Calculated properties

* trigonal ordered SnS1.5Te0.5 [P3m1, no. 156]: vdW-DF-C09 mean atomic volume 24.7 Å³/atom
* LiFeS2 [P-3m1]: DFT (PBE) average DOS within approximately ±0.2 eV of the Fermi level 0.841 states/eV per atom, Fermi-surface average of vF 1.311 10⁵ m/s, spin polarization near EF -93.54 %, maximum local spin moment 0.884 Bohr magnetons
* orthorhombic ordered Hf0.5Ti0.5O2 [Pmmn, no. 59], under 2 GPa pressure: DFT (PBEsol) conduction-band effective mass 0.90 m_0
* cubic intermetallic LaBi3 [Pm-3m, no. 221]: DFT (PBE) average DOS within approximately ±0.2 eV of the Fermi level 0.561 states/eV per atom
* NbWFe2Ga4Ge4 [I-42m]: MACE-MPA-0 (machine-learned potential) (remark: not the ground state; without LO-TO splitting) maximum zone-center phonon frequency (no LO-TO splitting) 245 1/cm
* rhombohedral ordered PbSe0.25Te0.75 [R-3m, no. 166], uniaxial strain ∥ [11-20]: +1.5%: HSE06 hybrid DFT calculated smallest direct gap 1.150 eV
* orthorhombic ordered Zr0.75Ti0.25N [Pmmm, no. 47], (010)-plane biaxial strain: +1.6%, cell clamped out of plane: DFT (PBE) calculated band gap 0.00 eV
* tetragonal cadmium tin selenide (CdSnSe2) [P4mm, no. 99]: SevenNet-0 (machine-learned potential) (remark: doubtful: it includes the strain energy of another functional's geometry) E_f -0.32 eV atom⁻¹
* 4H-SiC, uniaxial strain ∥ [1-100]: +2.4%: DFT (PBEsol) average lateral strain -0.349 %
* tetragonal Rb3BrI2 [P4/mmm, no. 123], lattice parameters set to Cs3BrI2 values: PET-OMAD-S (machine-learned potential) (remark: without LO-TO splitting) maximum zone-center phonon frequency (no LO-TO splitting) 87 1/cm
* Si2GeSn [P-4m2], +1.5% biaxial strain in the (001) plane: MACE-MPA-0 (machine-learned potential) mean atomic volume 24.9 Å³/atom
* Hf3Nb2N5 [R-3m]: PET-OMat-S (machine-learned potential) mean atomic volume 11.4 Å³/atom